First-principles data

Q: What does r²SCAN give for the (100) facet of Ag2In2Sn [P4/mbm, no. 127] (thickness t = 16.4 Å)?
A: The work function is 4.15 eV.

Q: What does r²SCAN give for the neutral H interstitial in Ca2RhPd [Fm-3m, no. 225] (32-atom cell, μi = μi(pure element))?
A: The formation energy is -0.79 eV.